DFT results

formula; symmetry; method; remark; ΔH_mix relative to AsS₂ (P3̄m1) and PS₂ (P3̄m1) [meV/atom]
AsP₂S₆; P3̄1m; HSE06+D3(BJ); doubtful: it includes the strain energy of another functional's geometry; -23.15